Computed values

The (10-10) surface of TaIrCo (space group P63/mmc) (11.0 Å film) was studied in r2SCAN, where its average nearest-neighbor distance ⟨dNN⟩ equals 2.431 Å, its film thickness measured between the outermost atomic centers equals 9.452 Å and its minimum nearest-neighbour distance equals 2.253 Å.
Within r2SCAN, a (10-10)-oriented Ni2Cu3Al3 surface (space group P-62m) (d_slab = 11.2 Å) is found to have an average nearest-neighbor distance ⟨dNN⟩ of 2.451 Å, a film thickness measured between the outermost atomic centers of 9.909 Å and a minimum nearest-neighbour distance of 2.387 Å.
A sheet of ScTl5S4 (space group C2/m) (2 layers) was studied in r2SCAN+rVV10, where its average nearest-neighbor distance ⟨dNN⟩ equals 2.749 Å, its vertical distance between the top and bottom atoms equals 14.97 Å and its average layer spacing d_avg equals 8.550 Å.
The (101) surface of TbTi2Ga4 (space group I4/mmm) (12.6 Å film) was studied in PBEsol, where its average nearest-neighbor distance ⟨dNN⟩ equals 2.646 Å, its film thickness measured between the outermost atomic centers equals 10.72 Å and its minimum nearest-neighbour distance equals 2.571 Å.
a (1 1 0)-oriented ScPd surface (space group Cmcm) (d_slab = 9.4 Å) was studied in r2SCAN, where its average nearest-neighbor distance ⟨dNN⟩ equals 2.681 Å, its film thickness measured between the outermost atomic centers equals 8.277 Å and its minimum nearest-neighbour distance equals 2.638 Å.
Within r2SCAN, a (1 1 0)-oriented Mg3ScNi4 surface (space group P4/mmm) (d_slab = 4.4 Å) is found to have an average nearest-neighbor distance ⟨dNN⟩ of 2.494 Å, a film thickness measured between the outermost atomic centers of 3.139 Å and a minimum nearest-neighbour distance of 2.469 Å.
a (0 1 0)-oriented Ta5Cr surface (space group Cmmm) (d_slab = 13.6 Å) was studied in r2SCAN, where its average nearest-neighbor distance ⟨dNN⟩ equals 2.697 Å, its film thickness measured between the outermost atomic centers equals 11.38 Å and its minimum nearest-neighbour distance equals 2.587 Å.
The (0001) surface of Mg3Hf3Zr (space group P63/m) (4.9 Å film) was studied in r2SCAN, where its average nearest-neighbor distance ⟨dNN⟩ equals 2.942 Å, its film thickness measured between the outermost atomic centers equals 2.709 Å and its minimum nearest-neighbour distance equals 2.818 Å.
a (1 0 0)-oriented ordered Hf0.5Zr0.5TiAs surface (space group I4mm) (d_slab = 5.6 Å) was studied in r2SCAN, where its average nearest-neighbor distance ⟨dNN⟩ equals 2.698 Å, its film thickness measured between the outermost atomic centers equals 4.123 Å and its minimum nearest-neighbour distance equals 2.629 Å.
a (1 0 0)-oriented NaPdTl2F6 surface (space group I4/mmm) (d_slab = 8.9 Å) was studied in r2SCAN, where its average nearest-neighbor distance ⟨dNN⟩ equals 2.202 Å, its film thickness measured between the outermost atomic centers equals 8.509 Å and its minimum nearest-neighbour distance equals 1.937 Å.
a (1 0 0)-oriented La2GeS5 surface (space group Pbam) (d_slab = 7.7 Å) was studied in r2SCAN, where its average nearest-neighbor distance ⟨dNN⟩ equals 2.575 Å, its film thickness measured between the outermost atomic centers equals 6.453 Å and its minimum nearest-neighbour distance equals 2.271 Å.
The (111) surface of YbIn3 (space group Pm-3m) (13.2 Å film) was studied in r2SCAN, where its average nearest-neighbor distance ⟨dNN⟩ equals 3.228 Å and its minimum nearest-neighbour distance equals 3.203 Å.